{"formula": "stannite CdCu₂SiTe₄", "sg": "No. 121", "case": "cobalt dopant on a cadmium site, 1 of 4 replaced", "xc": "PBEsol", "remark": "doubtful: the moment doesn't fit the electron count, so bands are partly filled on this k-mesh", "net spin magnetization integrated over the cell [Bohr magnetons]": 2.778, "largest local spin magnetic moment μ_spin [Bohr magnetons]": 1.854}
{"formula": "NiAs-type SeTi", "sg": "No. 194", "case": "manganese dopant on a titanium site, 1 of 18 replaced", "xc": "HSE06", "remark": "doubtful", "net spin magnetization integrated over the cell [Bohr magnetons]": 8.795, "largest local spin magnetic moment μ_spin [Bohr magnetons]": 4.321}
{"formula": "B₆Co₄O₁₃", "sg": "No. 217", "case": "bismuth dopant on a cobalt site, 1 of 8 replaced", "xc": "r²SCAN+rVV10", "remark": "not the ground state", "net spin magnetization integrated over the cell [Bohr magnetons]": 20, "largest local spin magnetic moment μ_spin [Bohr magnetons]": 2.564}
{"formula": "MoSeTe", "sg": "Imm2", "case": "Bi substituting for Se (site 2 of 2), 1 in 8", "xc": "BEEF-vdW", "remark": "doubtful: the moment doesn't fit the electron count, so bands are partly filled on this k-mesh", "net spin magnetization integrated over the cell [Bohr magnetons]": 0.745, "largest local spin magnetic moment μ_spin [Bohr magnetons]": 0.139}